r2SCAN+rVV10 run on amorphous HfO2 with 6.7 OH per nm², iodoethane adsorbed, 1.19 nm² cell (remark: one patch of a glass that a learned potential made) finished: shortest distance from the molecule's I to the surface's Hf = 3.53 Å, net Bader charge of the adsorbed molecule = 0.03 e